formula; space group; method; result; experiment
ilmenite CdSnO3; R-3, #148; DFT (r2SCAN); "density 7.13 g/cm³; ΔE vs. competing phases 1 meV/atom; cohesive energy per atom 4.21 eV atom⁻¹"; CdSnO3 (perovskite type, Pnma): density 7.615 g/cm³ (X-ray cell volume)
As8O13; R3m, #160; DFT (r2SCAN); "density 3.78 g/cm³; ΔE vs. competing phases 16 meV/atom; cohesive energy per atom 4.09 eV atom⁻¹"; -
NaCu5S3; P6322; DFT (r2SCAN); "density 5.01 g/cm³; ΔE vs. competing phases -15 meV/atom; cohesive energy per atom 3.71 eV atom⁻¹; DOS at E_F 0.06 per eV per atom"; -
Li2PdPt; Pnnm, #58; r²SCAN+rVV10; "density 9.73 g/cm³; ΔE vs. competing phases -1 meV/atom; cohesive energy per atom 3.94 eV atom⁻¹; DOS at E_F 0.31 per eV per atom"; -
KB2F7; Pc, #7; r²SCAN+rVV10; "density 2.51 g/cm³; ΔE vs. competing phases 9 meV/atom; cohesive energy per atom 5.14 eV atom⁻¹"; -
PtP2S7; C2; rev-vdW-DF2; density 3.22 g/cm³; -
NiAlSi2; P3m1, #156; r²SCAN+rVV10; "density 3.85 g/cm³; ΔE vs. competing phases 17 meV/atom; cohesive energy per atom 4.95 eV atom⁻¹; DOS at E_F 0.26 per eV per atom"; -
LiAlO2; P3m1; DFT (r2SCAN); density 3.35 g/cm³; LiAlO2 (γ, P41212): density 2.55 g/cm³